Within RPBE//rev-vdW-DF2, the reaction of adsorbed AlH3Cl with adsorbed MoO2Cl to form adsorbed MoHO2Cl and AlH2Cl on Mo(110) (remark: this method puts whole depositions too far uphill; a bond is so stretched that an adsorbate may be little more than its pieces) is found to have a ΔE of reaction with adsorbates at infinite separation of -0.50 eV. the reaction cyclo[C(CH2CH3)(Si)CHCHCHCH]* → (EtCp)* + Si* on Ni-terminated δ-Ni2Si(100) (axes b < a < c) was studied in rev-vdW-DF2 (remark: not checked against measurements; the surface itself rearranges), where its ΔE of reaction with adsorbates at infinite separation equals 0.09 eV. Within r2SCAN+rVV10//rev-vdW-DF2, the H-elimination step cyclo[C(CH2CH3)CH2CH2CH2CH]* → cyclo[C(CH2CH3)CH2CH2CHCH]* + H* on an Ni(111) slab (remark: not checked against measurements) is found to have a ΔE of reaction with adsorbates at infinite separation of -0.19 eV. Within RPBE//rev-vdW-DF2, the reaction AlH(CH3)* → Al(CH3)* + H* on Al-terminated θ-CuAl2(001) (remark: this method puts whole depositions too far uphill) is found to have a ΔE of reaction with adsorbates at infinite separation of 0.37 eV. Within rev-vdW-DF2, the surface reaction AlH3Cl* + TiCl3* → TiHCl3* + AlH2Cl* on the Al-terminated γ-TiAl(110) surface (remark: this method puts whole depositions too far uphill; a bond is so stretched that an adsorbate may be little more than its pieces) is found to have a ΔE of reaction with adsorbates at infinite separation of -0.28 eV. the reaction Al(C2H5)3Cl* + Rh(CO)2* → Al(C2H5)2Cl* + Rh(C2H5)(CO)2* on Al/Rh-terminated RhAl(110) was studied in RPBE//rev-vdW-DF2 (remark: this method puts whole depositions too far uphill), where its ΔE of reaction with adsorbates at infinite separation equals -0.39 eV. Within rev-vdW-DF2, the reaction CH3N* → CH3* + N* on Al/Ir-terminated IrAl(110) (remark: not checked against measurements) is found to have a ΔE of reaction with adsorbates at infinite separation of 0.64 eV. Within RPBE//rev-vdW-DF2, AlH(CH3)Cl* → AlH(CH3)* + Cl* on the Al-terminated Al3Ta(110) surface (remark: this method puts whole depositions too far uphill) is found to have a ΔE of reaction with adsorbates at infinite separation of 0.36 eV.